Calculated properties

1. Mg3N2 (P63/mmc): DFT (r2SCAN) density ρ 2.68 g cm⁻³, cohesive energy (E_coh) 3.80 eV/atom [expt.: Mg3N2 (Ia-3): density = 2.712 g/cm³ (298 K), cohesive energy = 442.96 kcal/mol, or 3.8417 eV per atom (enthalpy of atomisation at 298.15 K)]
2. AuCuNa4As2 (No. 12): DFT (r2SCAN) density ρ 4.87 g cm⁻³, formation energy with respect to competing phases -11 meV/atom, cohesive energy (E_coh) 2.71 eV/atom
3. MnCs2TeO6 (No. 44): r²SCAN+U density ρ 4.83 g cm⁻³, formation energy with respect to competing phases 41 meV/atom
4. Cs2MnCrO4 (Cmc21): r²SCAN+rVV10 density ρ 4.72 g cm⁻³, formation energy with respect to competing phases 33 meV/atom, cohesive energy (E_coh) 4.56 eV/atom
5. FeLaSb3 (No. 57): DFT (r2SCAN) density ρ 7.28 g cm⁻³, formation energy with respect to competing phases 74 meV/atom, cohesive energy (E_coh) 3.80 eV/atom, electronic density of states at the Fermi level N(EF) 0.31 per eV per atom
6. TlCu2GaTe4 (I-4): DFT (r2SCAN) density ρ 6.45 g cm⁻³, formation energy with respect to competing phases 20 meV/atom, cohesive energy (E_coh) 2.98 eV/atom, electronic density of states at the Fermi level N(EF) 0.009 per eV per atom
7. NaY2CoO6 (P21/c): DFT-PBE density ρ 5.06 g cm⁻³, cohesive energy (E_coh) 5.57 eV/atom, electronic density of states at the Fermi level N(EF) 0.63 per eV per atom
8. chromium monogermanide (No. 62): DFT (r2SCAN) density ρ 6.82 g cm⁻³, formation energy with respect to competing phases 79 meV/atom, cohesive energy (E_coh) 3.61 eV/atom, electronic density of states at the Fermi level N(EF) 0.57 per eV per atom
9. RhSrP (No. 194): r²SCAN+rVV10 density ρ 5.78 g cm⁻³, formation energy with respect to competing phases 119 meV/atom, cohesive energy (E_coh) 4.80 eV/atom, electronic density of states at the Fermi level N(EF) 0.94 per eV per atom
10. AgSrLiTe2 (No. 156): r²SCAN+rVV10 density ρ 5.30 g cm⁻³, formation energy with respect to competing phases 7 meV/atom, cohesive energy (E_coh) 3.54 eV/atom
11. KBCl4 (Pmn21): DFT-PBE density ρ 1.77 g cm⁻³, formation energy with respect to competing phases -27 meV/atom, cohesive energy (E_coh) 3.51 eV/atom
12. Ni2Rb2Br3Cl3 (No. 194): r²SCAN+rVV10 density ρ 4.09 g cm⁻³, formation energy with respect to competing phases 29 meV/atom, cohesive energy (E_coh) 3.39 eV/atom
13. AgGe3SbTe5 (No. 160): r²SCAN+rVV10 density ρ 6.63 g cm⁻³, formation energy with respect to competing phases 33 meV/atom, cohesive energy (E_coh) 3.12 eV/atom
14. CrMnRbCl6 (No. 146): DFT-PBE density ρ 2.89 g cm⁻³, formation energy with respect to competing phases 105 meV/atom, cohesive energy (E_coh) 3.19 eV/atom
15. HgKCsCl4 (No. 40): r²SCAN+rVV10 density ρ 3.56 g cm⁻³, formation energy with respect to competing phases 46 meV/atom, cohesive energy (E_coh) 2.78 eV/atom
16. IrNi2Re2 (No. 63): DFT (r2SCAN) density ρ 17.56 g cm⁻³, cohesive energy (E_coh) 6.39 eV/atom, electronic density of states at the Fermi level N(EF) 0.51 per eV per atom
17. CrCl2 (P21/m): r²SCAN+U+rVV10 density ρ 2.91 g cm⁻³, formation energy with respect to competing phases 57 meV/atom [expt.: CrCl2 (Pnnm): density = 2.9 g/cm³ (298 K)]
18. Mn7InO12 (Im-3): DFT (r2SCAN) density ρ 5.70 g cm⁻³, formation energy with respect to competing phases 92 meV/atom, cohesive energy (E_coh) 4.91 eV/atom, electronic density of states at the Fermi level N(EF) 0.20 per eV per atom
19. Ni2ScSi2 (No. 139): DFT (r2SCAN) density ρ 5.29 g cm⁻³, formation energy with respect to competing phases -36 meV/atom, cohesive energy (E_coh) 5.34 eV/atom, electronic density of states at the Fermi level N(EF) 0.68 per eV per atom
20. K3SeS2 (P-62m): r²SCAN+rVV10 density ρ 2.31 g cm⁻³, formation energy with respect to competing phases 6 meV/atom, cohesive energy (E_coh) 3.05 eV/atom
21. RbNaCaCl4 (P4122): r²SCAN+rVV10 density ρ 2.38 g cm⁻³, formation energy with respect to competing phases 70 meV/atom, cohesive energy (E_coh) 3.78 eV/atom
22. Al3SbSe4 (No. 12): r²SCAN+rVV10 density ρ 3.95 g cm⁻³, formation energy with respect to competing phases 30 meV/atom, cohesive energy (E_coh) 3.92 eV/atom
23. NaGe2N3 (No. 8): DFT (r2SCAN) density ρ 4.77 g cm⁻³, formation energy with respect to competing phases 39 meV/atom, cohesive energy (E_coh) 4.17 eV/atom
24. Zn12Y (No. 139): DFT-PBE density ρ 7.09 g cm⁻³, formation energy with respect to competing phases -6 meV/atom, cohesive energy (E_coh) 1.53 eV/atom, electronic density of states at the Fermi level N(EF) 0.20 per eV per atom